Calculated properties

Rb6MgBr8 in Fm-3m was studied in diffusion Monte Carlo on cohesion (with LDA's fixed nodes), where its E$_{coh}$ (DMC) equals 3.16 eV per atom.
PdCrSbO$_{6}$ in No. 102 was studied in r²SCAN+U, where its mass per unit volume equals 6.47 g/cm3 and its decomposition energy ΔE$_{d}$ (compound minus competing phases) equals 7 meV atom⁻¹.
Within r2SCAN meta-GGA, Ca2ScNbO6 in P21/c is found to have a shear modulus of 96 GPa and an elastic modulus (E) of 241 GPa.
Within r2SCAN meta-GGA, CaRh$_{3}$Ga$_{2}$ in No. 191 is found to have a total magnetic moment per atom of 0.00 Bohr magnetons per atom.
NiPt$_{4}$(101) surface in No. 87 was studied in r2SCAN meta-GGA, where its surface energy equals 1.95 J/m^2.
ZrTi$_{2}$Bi in No. 131 was studied in r2SCAN meta-GGA, where its volume per atom equals 20.4 A^3/atom.
Bi$_{2}$HgO$_{5}$ in No. 61 was studied in r2SCAN meta-GGA, where its volume per atom equals 15.3 A^3/atom.
LaAgZnAs$_{2}$ in No. 11 was studied in r2SCAN meta-GGA, where its total magnetic moment per atom equals 0.00 Bohr magnetons per atom.
Nb$_{2}$BS in No. 194 was studied in HSE06 hybrid DFT, where its HSE06 bulk modulus equals 203 GPa, its G$_{HSE06}$ equals 135 GPa and its Young's modulus E from the HSE06 hybrid functional equals 331 GPa.
Within r²SCAN+U, NaFeF$_{3}$ in No. 63 is found to have a bulk elastic modulus of 68 GPa.
Within r2SCAN meta-GGA, the (111) surface of Fe5B6 in Cmmm is found to have an E$_{vac}$ − E$_{F}$ of 5.01 eV.
Within PBEsol+DMFT at 600 K with a fixed double counting, paramagnetic, Ru$_{3}$Si in No. 123 is found to have a charge gap of the paramagnetic DMFT solution of 0.0 eV, a DMFT mass enhancement 1/Z of 1.18, a DMFT-calculated electronic heat capacity coefficient per f.u. of 7.6 mJ/(mol K²), an instantaneous local moment (DFT+DMFT) of 1.616 μB and a long-lived local magnetic moment (DMFT) of 0.16 μB.